DFT results

At the r²SCAN level, monoclinic NiPd₃Pt₄Sn₄ in No. 8 (remark: doubtful: a label or description may not fit the structure that was computed) shows a PdPtSn–NiPtSn mixing energy (P21/m endmembers as reference) of 19.28 meV atom⁻¹.